r²SCAN predicts that monoclinic MoGd$_2$O$_6$ has an electric field gradient V$_{zz}$ at Mo of -8.93 ×10²¹ V/m², a η$_Q$(Mo) of 0.88, a magnitude of the Mo quadrupole coupling constant of 4.75 MHz and a frequency of the uppermost Mo NQR line of 1.28 MHz.

r2SCAN+rVV10 gives C14H14N12O6Zn [P-1] an electric field gradient V$_{zz}$ at Zn of 2.16 ×10²¹ V/m², a η$_Q$(Zn) of 0.28, a magnitude of the Zn quadrupole coupling constant of 6.37 MHz and a frequency of the uppermost Zn NQR line of 1.88 MHz.

r²SCAN predicts that Cu$_2$La$_3$Ca [Pmc2$_1$] has an electric field gradient V$_{zz}$ at Ca of -0.32 ×10²¹ V/m², a η$_Q$(Ca) of 0.80, a magnitude of the Ca quadrupole coupling constant of 0.320 MHz and a frequency of the uppermost Ca NQR line of 0.064 MHz.

r2SCAN+U gives YFeAs$_2$O$_8$ [I$\bar{4}$m2] an electric field gradient V$_{zz}$ at Y of 4.06 ×10²¹ V/m², a η$_Q$(Y) of 0.00, an electric field gradient V$_{zz}$ at Fe of -1.25 ×10²¹ V/m² and a η$_Q$(Fe) of 0.01.